Pa3Sn4 (I-43d) by DFT-PBEsol -> enthalpy of formation -0.11 eV atom⁻¹
CsLi3TiS4 (R3m) by r²SCANh -> enthalpy of formation -1.57 eV atom⁻¹
Y3Ru (Pnma) by DFT-r2SCAN -> enthalpy of formation -0.29 eV atom⁻¹
Ca9Ni (P-3m1) by DFT-PBE -> enthalpy of formation 0.01 eV atom⁻¹